Compound & Space group & System & Functional & Remark & Result \\
\hline
reaction Ru(dmbd)* + O* → Ru* + CH3C(CH2)C(CH2)(CH3)O* on Ru(0001) & - & dmbd: 2,3-dimethylbutadiene & rev-vdW-DF2 & the saddle is only one stage's, and another may be higher; DFT didn't follow the whole path & Ru-C distance in the transition state (breaking bond) 2.12 Å; C-O distance in the transition state (forming bond) 1.83 Å; magnitude of the transition state's imaginary frequency (rigid slab) 393 cm-1; net Bader charge on the adsorbate in the transition state -0.89 e; zero-point correction to the forward barrier -0.11 eV \\
O vacancy in a stack of amorphous HfO2 and amorphous SiO2 between TiN(001) electrodes with 1.7 more O per nm² & - & 11.4 Å from the electrode's outer plane at interface 1 (with the amorphous HfO2) and 0.8 Å from the boundary between the oxides, in the amorphous HfO2, at a site bonded to 2 Hf + 1 Si, 8.6×10¹³ per cm² & r2SCAN & one site in one model; not checked against measurements & formation energy at the electrode's Fermi level (against O2 molecules) 6.12 eV; scavenging energy to move this site's O into the electrode (negative if favourable) (between the electrode's inner atoms) 7.65 eV; scavenging energy to move this site's O into the electrode (negative if favourable) (in a vacancy of N that the electrode already has) 1.53 eV; energy to move this site's O to the nearer interface (negative if favourable) 1.43 eV \\
tetragonal BaTiO3 & P4mm & Rh on Ti's site & DD-RSH-CAM & the perfect host is probably unstable at 0 K & distance from the Rh atom to its nearest neighbour, O (charge +3) 1.83 Å; displacement of the Rh atom from the lattice site (charge +3) 0.13 Å; distance from the Rh atom to its nearest neighbour, O (charge +1) 1.84 Å; displacement of the Rh atom from the lattice site (charge +1) 0.14 Å; distance from the Rh atom to its nearest neighbour, O (charge 0) 1.97 Å; displacement of the Rh atom from the lattice site (charge 0) 0.14 Å \\
gas-phase reaction CrBr3 → CrBr2 + Br & - & - & CCSD(T)//PBE0-D3(BJ) & the program warned about an electronic state & bond dissociation enthalpy at 298 K 186.9 kJ/mol \\
hydrogenated a-C containing 36 atom % H (C₉₆H₅₄ supercell) & - & one N2 molecule & transition-state theory on PBE0-D3(BJ) on r2SCAN+rVV10 geometries & not checked against measurements; the glass is a bond-switching model; for the intact gas, which may also react with the glass; uncertain by an order of magnitude or more; a real film may be far more permeable & log10 of the permeability in mol/(m s Pa) (dilute gas, 25 °C, median over 5 cells) -47.3; log10 of the permeability in mol/(m s Pa) (dilute gas, 200 °C, median over 5 cells) -35.4; log10 of the permeability in mol/(m s Pa) (dilute gas, 400 °C, median over 5 cells) -29.3 \\
Hf₀.₅Zr₀.₅O₂ (polar orthorhombic, No. 29) doped with Sc and Nb on 12.5% and 12.5% of the cation sites respectively & - & zero stress, single Hf₁₂Zr₁₂Sc₄Nb₄O₆₄ SQS, homogeneous polarization switching via the tetragonal phase & HSE06 on r2SCAN+rVV10 geometries & - & computed band gap (at the transition state) 4.8 eV \\
polar o-phase of Hf₀.₅Zr₀.₅O₂ (Pca2₁) & - & (101) growth plane, +2% biaxial strain, disorder represented by a single quasi-random Hf₁₆Zr₁₆O₆₄ supercell & LDA & not checked against measurements & lattice constant a 5.203 Å; lattice constant b 5.097 Å; lattice constant c 5.024 Å \\
gas-phase dissociative ionization e⁻ + Mg(NH2)(OiPr) → Mg(OiPr) + NH2⁺ + 2 e⁻ & - & - & PBE0-D3(BJ)//ωB97X-D3(BJ) & not checked against measurements & thermochemical threshold energy at 0 K 14.42 eV \\
CpH adsorbed on Si-terminated IrSi(011) (axes b < a < c) & - & - & rev-vdW-DF2 & - & shortest bond from adsorbate C to surface Ir 2.33 Å; shortest bond from adsorbate C to surface Si 1.91 Å; longest C-C bond length within the adsorbate 1.56 Å \\
Cu & Fm3̄m & Al randomly substituted for Cu, c = 12.0/100 per lattice site & PBEsol & - & shortest distance from Al to the nearest Al 2.61 Å; shortest distance from Al to the nearest Cu 2.45 Å; shortest distance from Cu to the nearest Cu 2.47 Å \\
gaseous Hf(SiMe3)(OMe)3⁻ & - & doublet, anion of: trimethoxo(trimethylsilyl)hafnium & ωB97X-D3(BJ) & the ion is at best metastable & Hf-Si distance 2.768 Å; shortest Hf-O distance (center to ligand) 1.985 Å; longest Hf-O distance (center to ligand) 1.990 Å; smallest O-Hf-O angle 104 degrees; largest O-Hf-O angle 126 degrees; smallest O-Hf-Si angle 90 degrees \\
dissociative electron attachment to gas-phase AsOF yielding AsF⁻ + O & - & - & r2SCAN-D4//ωB97X-D3(BJ) & not checked against measurements & thermochemical threshold energy at 0 K 4.55 eV \\
amorphous TiO₂ with 4.1 OH/nm² & - & reaction Mo(CO)6 → Mo(CO)5* + CO, 1.46 nm² slab cell, gas phase at 10 Pa & transition-state theory on r2SCAN+rVV10 & this method missed its lab check on sticking probabilities; one patch of a glass that a learned potential made & Arrhenius activation energy of the reaction from the adsorbed state (250 °C) 1.25 eV; log10 of the prefactor of the reaction from the adsorbed state in s⁻¹ (250 °C) 12.7; log10 of the rate constant of the reaction from the adsorbed state in s⁻¹ (250 °C) 0.6; log10 of the reverse rate constant in s⁻¹ (250 °C) 6.6; log10 of the reaction probability per collision (250 °C) -10.5 \\
thermal ALD process for NiSi₂ with Ni(CO)₄ as the first precursor and Si₃H₈ as the second reactant on Si-terminated NiSi₂(111) & - & doses: 10 Pa for 2 s then 100 Pa for 10 s, with 5 s purges & a mean-field microkinetic model on rev-vdW-DF2 (worse than guessing on published processes) & this model missed its lab check; growth from the precursor alone may be false; the model has no sink for the precursor's carbon, so any that stays limits growth; unlimited, CVD-like growth from an endless supply of gas & net Ni growth per cycle (300 °C) 1.5 atoms/nm²; net Si growth per cycle (300 °C) 2.9 atoms/nm²; net Ni growth per cycle (400 °C) 2.2 atoms/nm²; net Si growth per cycle (400 °C) 4.5 atoms/nm² \\
Ti5Si3 & P63/mcm & Ta on Si's site, rich limits set by the pure elements or spontaneous vacancies, ignoring other compounds & optB86b-vdW on r2SCAN geometries & not checked against measurements & solution energy (Ti-rich, Ta from bulk Ta) 1.40 eV; solution energy (Si-rich, Ta from bulk Ta) 3.47 eV \\
amorphous Si4O5N2 & - & one H2 molecule, at one cell's bottleneck, in a ring of 6 Si, 3 N and 3 O atoms, centred 2.02 Å from the nearest atom of the undisturbed glass, closest contact H to O 2.31 Å & r2SCAN on r2SCAN+rVV10 geometries & not checked against measurements; a learned potential made the glass & barrier to permeation (highest point of the easiest path through the glass, relative to the free gas) 0.55 eV; barrier to diffusion (highest point of the easiest path through the glass, relative to the lowest site) 0.60 eV \\